formula  symmetry  theory  result
orthorhombic Hf₂LiN₃  Immm, #71  r2SCAN  computed smallest valence-to-conduction band separation at the same k-point 1.23 eV
hexagonal VLa₃Sb₅  P6₃/mcm, #193  PBEsol, at 300 K with vibrations  mean atomic volume at T = 300 K from the PBEsol functional with lattice vibrations 26.69 Å³/atom
tetragonal Ta₅Se₂  I4/mmm, #139  vdW-DF3-opt2  theoretical density 13.50 g/cc; formation energy with respect to competing phases 2 meV/atom; density of states at the Fermi level 0.65 per eV per atom
tetragonal TeCl₄  P4₁2₁2, #92  r2SCAN  electronic dielectric permittivity εel (r2SCAN meta-GGA) 4.14